Computed values

Within AM05, Ti3PdPt2In3 intermetallic (P-6) is found to have a calculated band gap of 0.00 eV.
Within HSE06, cadmium substituting for zinc (Cd(Zn)) in Cu2ZnSiSe4 (copper zinc silicon selenide) (Pmn21) (doped with 12.5% cadmium) is found to have a calculated largest energy gap near the Fermi level of 1.668 eV and a calculated occupied-unoccupied gap of 1.668 eV. Experiment gives undoped Cu2ZnSiSe4 (wurtz-stannite, Pmn21) a band gap of 2.2 eV (300 K, indirect).
A neutral vacant selenium site (Va(Se)) (next to 1 Sn and 2 Ti) in a sheet of ZrTi2Sn2Se10 (zirconium titanium tin selenide) (30-atom supercell) was studied in r2SCAN, where its total magnetic moment per cell equals 2 μ_B and its largest local magnetic moment (spin contribution) equals 0.526 μ_B.
Within PBEsol, TiNb4C4 (titanium niobium carbide) (I4/m) is found to have a bulk modulus of 242 GPa.
Within r2SCAN, barium substituting for rubidium (Ba(Rb)) in RbCuO2 (rubidium copper oxide) (C2/c) (1 of 8 replaced) (remark: doubtful) is found to have an energy of substitution of -2.59 eV.
Sr2Cu2BiSb (strontium copper bismuth antimonide) (C2/m) was studied in PET-OMat-S (machine-learned potential), where its heat of formation equals -0.59 eV atom⁻¹.
The (100) surface of Nb2WSi2 (niobium tungsten silicide) (P4/mbm) (9.8-Å-thick slab) was studied in LDA (remark: doubtful: it includes the strain energy of another functional's geometry), where its γ_surf equals 2.76 J m-2.
Within MACE-MPA-0 (machine-learned potential), μ-Ta7Ni6 is found to have an atomic volume of 14.6 Å³/atom.
Within HSE06, the (100) surface of BaAg2GaSn intermetallic (P4/nmm) (7.1-Å-thick slab) is found to have a workfunction of 3.48 eV.
Within r2SCAN, the (101) surface of Cr5Al intermetallic (P4/mmm) (8.2-Å-thick slab) (remark: doubtful) is found to have a D(E) averaged from about 0.2 eV below to about 0.2 eV above EF of 0.484 states/eV per atom, a degree of spin polarisation around EF of -16.27 % and a largest local magnetic moment (spin contribution) of 3.770 μ_B.
Within MGGAC, the (10-10) surface of CaIr2RhAl4 (R-3m) (6.1 Å film) is found to have a D(E) averaged from about 0.2 eV below to about 0.2 eV above EF of 0.346 states/eV per atom.
Within r²SCAN+SOC, the (110) surface of La3Cu intermetallic (P4/mmm) (12.8-Å-thick slab) is found to have a γ_surf of 0.75 J m-2.
Within PBEsol, PdNiCu2 intermetallic (R-3m) is found to have a S-wave velocity of the polycrystalline material of 2.738 km/s and a Debye temperature ΘD from the average sound velocity of 398.7 K.
Gold substituting for indium (Au(In)) in MgAgCuIn intermetallic (F-43m) (1 of 8 replaced) was studied in r2SCAN, where its D(E) averaged from about 0.4 eV below to about 0.4 eV above EF equals 0.215 states/eV per atom.
Within PBEsol, Zr8Zn4InGa3 intermetallic (Immm) is found to have a crystallographic density Dx of 7.441 g cm⁻³, a ⟨dNN⟩ of 2.898 angstrom, an a of 6.059 angstrom, a b lattice parameter of 7.920 angstrom, a unit-cell edge length c of 12.23 angstrom and a mean separation ⟨d⟩ between indium and its 12 closest neighbors of 2.995 angstrom.
Within r2SCAN, the (100) surface of NbPt6Ni2 intermetallic (C2/m) (22.0-Å-thick slab) is found to have a γ_surf of 1.90 J m-2.
A neutral vacant magnesium site (Va(Mg)) (site 3 of 3) in CaMg6ZnO8 (calcium magnesium zinc oxide) (P4/mmm) (32-atom supercell, referenced to the pure elements) was studied in PBEsol, where its formation energy E_f equals 7.86 eV.
Within PBEsol, the (110) surface of Nb5Mo4Fe intermetallic (P4/mmm) (9.0-Å-thick slab) is found to have a workfunction of 4.54 eV.
Pd7SnP2Te2 (I4/mmm) was studied in PBEsol, where its D(E) averaged from about 0.4 eV below to about 0.4 eV above EF equals 0.377 states/eV per atom.
Scandium substituting for zirconium (Sc(Zr)) in Zr2VFe3 intermetallic (R-3m) (1 of 8 replaced) was studied in PBEsol, where its D(E) averaged from about 0.4 eV below to about 0.4 eV above EF equals 0.997 states/eV per atom, its degree of spin polarisation around EF equals -20.50 %, its total magnetic moment per cell equals 7.443 μ_B and its largest local magnetic moment (spin contribution) equals 0.982 μ_B.
The (11-20) surface of MgLaCuP2 (P3m1) (6.2 Å film) was studied in GW (G₀W₀@r²SCAN), where its calculated band gap equals 1.30 eV.
NaMnCl3 (sodium manganese trichloride) (R-3) was studied in r²SCAN+rVV10, where its calculated largest energy gap near the Fermi level equals 3.327 eV and its calculated occupied-unoccupied gap equals 3.327 eV.
Tin substituting for indium (Sn(In)) (10-fold site) in RhIn5 intermetallic (I4/mcm) (1 of 20 replaced) was studied in HSE06 (remark: doubtful: it includes the strain energy of another functional's geometry), where its energy of substitution equals 0.19 eV.
Within HSE12+SOC, a (100) film of SrMgAg (about 9 Å thick (on the ordered crystal's own axes), with Cu for the outermost Ag) is found to have a D(E) averaged from about 0.2 eV below to about 0.2 eV above EF of 0.411 states/eV per atom.